First-principles data

According to RPBE//rev-vdW-DF2, CoCp(CO)2 adsorbed on Co/Si-terminated CoSi(100) precovered with 14.1 Si per nm² (A = 1.56 nm²) (remark: the same calculation in rev-vdW-DF2 missed its lab check on clean surfaces; the surface itself rearranges) has a surface binding energy of the adsorbate, E_b (negative if bound) of 0.39 eV and a shift in adsorption energy vs. the clean surface (positive if weaker) of 1.18 eV.
At the vdW-DF2 level, adsorbed MoF6 on bare Ta(110) (associative (non-dissociative) adsorption at 0.81 nm⁻²) (remark: the same calculation in r2SCAN+rVV10 missed its lab check; partly dissociated, with a bond stretched by over 18%; at best metastable, as a reacted form is lower in r2SCAN+rVV10) shows an adsorption energy, negative when adsorption is favourable of -3.81 eV.
According to r²SCAN+rVV10, TaCl5 on GaN(0001) with 75% of top Ga sites capped by OH and 25% by H2O (associative (non-dissociative) adsorption at 0.95 nm⁻²) (remark: not checked against measurements; the slab has an unscreened polarization field; the surface is metastable, as it has a lower form; a bond of the surface opens) has an adsorption energy, negative when adsorption is favourable of -1.91 eV.
At the r²SCAN+rVV10//rev-vdW-DF2 level, Mo(PhEt)2 adsorbed on Mo(110) precovered with 9.1 CO per nm² (1.75 nm² cell, PhEt: ethylbenzene) (remark: the same calculation in rev-vdW-DF2 missed its lab check on clean surfaces; includes a transfer of charge that depends on the cell, and is probably overstated) shows a surface binding energy of the adsorbate, E_b (negative if bound) of -2.38 eV.